1. tetragonal BaRhIrSi2 [I-4m2]: DFT-PBEsol density of electronic states g(E) within roughly 0.2 eV on either side of the Fermi level 0.267 states/eV per atom
2. trirutile Ta2VO6: SCAN (remark: not the ground state) magnetization M 0.33 μ_B/atom
3. rhombohedral MgCdPt3Si [R3m]: hybrid DFT (HSE06) volume 16.3 A^3/atom
4. orthorhombic IrCo5Al2 [Amm2]: DFT (r2SCAN) volume 11.9 A^3/atom
5. YFe2C6 [P-31m]: optB88-vdW+U+SOC computed electronic band gap 0.00 eV
6. monoclinic Mg2ZnHgSe4 [Cm], -2% [100] uniaxial strain: hybrid DFT (HSE06) lattice constant a 13.69 Å, b-axis length 4.218 Å, length of lattice vector c 7.310 Å, crystal density 5.031 g/cc, mean nearest-neighbour (NN) spacing 2.526 Å, d_min(Se–first shell) 2.456 Å
7. tetragonal InSb [P42/mnm]: mBEEF computed electronic band gap 0.00 eV; vs observed: InSb (sphalerite, F-43m): band gap = 0.17 eV (300 K, direct)
8. MnPt2Al4 [R-3m]: r2SCAN+rVV10 (remark: doubtful) heat of formation -0.89 eV per atom
9. tetragonal CaAg2Ge2 [I4/mmm], (001) in-plane biaxial strain of +3%: SCAN density of electronic states g(E) within roughly 0.2 eV on either side of the Fermi level 0.293 states/eV per atom
10. cubic CuBSi4N4 [P-43m]: PET-MAD-S 1.6+D3(BJ) (machine-learned potential) elastic stiffness coefficient c11 40.78 GPa, elastic stiffness coefficient c12 54.31 GPa, elastic stiffness coefficient c44 -3.82 GPa
11. tetragonal ZrTe3 [P4/mmm]: DFT-PBEsol heat of formation -0.13 eV per atom
12. hexagonal La2Pt8NiPd [P6/mmm]: DFT-PBEsol density of electronic states g(E) within roughly 0.4 eV on either side of the Fermi level 0.724 states/eV per atom
13. monoclinic KHf2PbO6 [C2/c]: DFT-PBEsol volume 17.4 A^3/atom
14. monoclinic Co2Ni [C2/m]: SevenNet-0 (machine-learned potential) heat of formation 0.02 eV per atom
15. Co6PdCu [Pmm2]: EAM (force field) volume 11.7 A^3/atom
16. tetragonal Zr2Ge [P4/nmm]: HSE12s computed electronic band gap 0.00 eV